Computed values

nitrogen substituting for oxygen near the interface of amorphous Al₂O₃ on amorphous InGa₃Zn₂O₈, depth in a-InGa₃Zn₂O₈ = 0.2 Å, relative to interface 1
functional: HISS
remark: one site in one model; the glass itself may hold the carrier; the same calculation in HSE06 missed its lab check
transition level above valence band of amorphous InGa3Zn2O8 (0/-1): 3.19 eV

extra O atom at an interstitial site near the amorphous HfO₂/amorphous InGa₃Zn₂O₈ interface, 6.3 Å into the amorphous InGa3Zn2O8 from interface 1, bonded to 1 Ga + 1 O at charge +1, bonded to 1 Ga + 1 In + 2 Zn at charge -2
functional: TASK
remark: one site in one model; not converged with the cell's size; the same calculation in HSE06 missed its lab check
transition level above valence band of amorphous InGa3Zn2O8 (0/-2): 1.01 eV